Formula; Symmetry; Functional; Result
orthorhombic SrP6N12H4; Fmm2, #42; r2SCAN; "absolute value of the nuclear quadrupole coupling constant of hydrogen 0.233 MHz; highest pure quadrupole resonance frequency of hydrogen 0.185 MHz"
tetragonal Ca2Rh3CuSn4; P-4m2, #115; r2SCAN; "absolute value of the nuclear quadrupole coupling constant of copper 13.0 MHz; highest pure quadrupole resonance frequency of copper 6.51 MHz"
trigonal La2Pt4InSn; P-3m1, #164; r2SCAN; "absolute value of the nuclear quadrupole coupling constant of indium 304 MHz; highest pure quadrupole resonance frequency of indium 50.7 MHz; Vzz at the Sn nucleus 10.6 ×10²¹ V/m²; quadrupole asymmetry parameter for tin 0.00"
tetragonal BaTi2P2O; P4/mmm, #123; r2SCAN; "absolute value of the nuclear quadrupole coupling constant of oxygen 0.171 MHz; highest pure quadrupole resonance frequency of oxygen 0.050 MHz"
Ca5PdGa2; I4/mcm; r2SCAN; "absolute value of the nuclear quadrupole coupling constant of gallium 24.9 MHz; highest pure quadrupole resonance frequency of gallium 12.5 MHz"
ilesite (MnSO4·4H2O); -; r2SCAN+U+rVV10; "absolute value of the nuclear quadrupole coupling constant of sulfur 1.38 MHz; highest pure quadrupole resonance frequency of sulfur 0.781 MHz"
triclinic ScTaNb4; P-1, #2; r2SCAN; "absolute value of the nuclear quadrupole coupling constant of tantalum 794 MHz; highest pure quadrupole resonance frequency of tantalum 164 MHz"
trigonal BaCaCr2O8; P-3m1, #164; r2SCAN; "absolute value of the nuclear quadrupole coupling constant of calcium 3.38 MHz; highest pure quadrupole resonance frequency of calcium 0.724 MHz; Vzz at the Cr nucleus 1.04 ×10²¹ V/m²; quadrupole asymmetry parameter for chromium 0.00; absolute value of the nuclear quadrupole coupling constant of chromium 3.76 MHz; highest pure quadrupole resonance frequency of chromium 1.88 MHz"
orthorhombic Cu2GeTeS2; Imm2, #44; r2SCAN; "absolute value of the nuclear quadrupole coupling constant of sulfur 22.1 MHz; highest pure quadrupole resonance frequency of sulfur 11.1 MHz"
monoclinic Y4NiSe2S; P2/m, #10; r2SCAN; "absolute value of the nuclear quadrupole coupling constant of sulfur 1.69 MHz; highest pure quadrupole resonance frequency of sulfur 0.929 MHz"
rhombohedral Hf2ZrTaCo8; R3m, #160; r2SCAN; "absolute value of the nuclear quadrupole coupling constant of tantalum 59.7 MHz; highest pure quadrupole resonance frequency of tantalum 12.8 MHz"
monoclinic K2Cd3Ge2S8; C2, #5; r2SCAN+rVV10; "absolute value of the nuclear quadrupole coupling constant of germanium 13.2 MHz; highest pure quadrupole resonance frequency of germanium 2.04 MHz"
rhombohedral Mg2Pd2Zn15; R-3m, #166; r2SCAN; "absolute value of the nuclear quadrupole coupling constant of palladium 9.14 MHz; highest pure quadrupole resonance frequency of palladium 2.74 MHz"
tetragonal TiCo4Si2; P4_2/mnm, #136; r2SCAN; "absolute value of the nuclear quadrupole coupling constant of cobalt 13.2 MHz; highest pure quadrupole resonance frequency of cobalt 2.52 MHz; Vzz at the Si nucleus 1.89 ×10²¹ V/m²; quadrupole asymmetry parameter for silicon 0.76"
ZrVCo2; Pnma; r2SCAN; "absolute value of the nuclear quadrupole coupling constant of vanadium 1.38 MHz; highest pure quadrupole resonance frequency of vanadium 0.277 MHz"
tetragonal LiSb4F13; I-4, #82; r2SCAN; "absolute value of the nuclear quadrupole coupling constant of antimony 452 MHz; highest pure quadrupole resonance frequency of antimony 135 MHz"